Simulation summary

formula & symmetry & case & functional & remark & result \\
\hline
Zn$_{3}$AuPd$_{2}$ & P4/mmm & - & r2SCAN & - & formation energy -0.46 eV per atom \\
Sc$_{4}$NS & C2/m & (010) facet, slab thickness = 5.0 Å & r2SCAN & - & density of states within about 0.2 eV of the Fermi level 1.095 states/eV per atom \\
Ag8In3 & C2/m & (100) surface, 4.5 Å film & r²SCAN+D3(BJ)-ATM+SOC & - & calculated band gap 0.00 eV \\
Pd$_{3}$Pt$_{12}$Cr & P4/mmm & - & PBEsol+DMFT & - & largest lasting moment of a d shell in the paramagnet 3.424 μB; largest instantaneous moment of a d shell 3.684 μB \\
Co$_{7}$Ge$_{3}$ & C2/m & - & HSE06 & - & net magnetic moment 1.00 μB per atom \\
InZr$_{2}$ & Cmcm & - & PBEsol & - & density of states within about 0.4 eV of the Fermi level 1.014 states/eV per atom; shear modulus (Hill average) 50.92 GPa; Young's modulus (Hill average) 132.1 GPa; Poisson's ratio (Hill average) 0.297; longitudinal speed of sound in a polycrystal 4.812 km/s; transverse speed of sound in a polycrystal 2.587 km/s \\
AgYTeS & Cmm2 & - & PET-OMat-S (machine-learned potential) & - & transverse speed of sound in a polycrystal 1.715 km/s; elastic Debye temperature 194.7 K \\
Pd$_{2}$ZrMg & Fm$\bar{3}$m & (110) facet, slab thickness = 9.2 Å & PBEsol & doubtful & density of states within about 0.2 eV of the Fermi level 0.696 states/eV per atom \\
RuMn$_{4}$Nb$_{5}$ & P4/mmm & (110) facet, slab thickness = 8.6 Å & HISS & - & calculated band gap 0.00 eV \\
CuIr$_{8}$ & I4/mmm & (110) facet, slab thickness = 11.4 Å & PET-OMAD-S (machine-learned potential) & - & surface energy 3.05 J/m² \\
LaAgIn5 & P4/mmm & - & r2SCAN & - & density of states within about 0.4 eV of the Fermi level 0.424 states/eV per atom \\
Pt$_{2}$La$_{2}$Ca & P4/mbm & (100) facet, slab thickness = 11.9 Å & PET-MAD-S 1.6 (machine-learned potential) & - & surface energy 0.99 J/m² \\